| compound | space group | functional | carbon 2p occupation number per atom | carbon 2p band centre (filled states only, valence band top at zero) [eV] | chlorine 3p occupation number per atom | chlorine 3p band centre (filled states only, valence band top at zero) [eV] |
|---|---|---|---|---|---|---|
| C₁₂H₁₄CdCl₂N₂ | No. 14 | r²SCAN+rVV10 | 2.9 | -4.46 | 5.7 | -1.05 |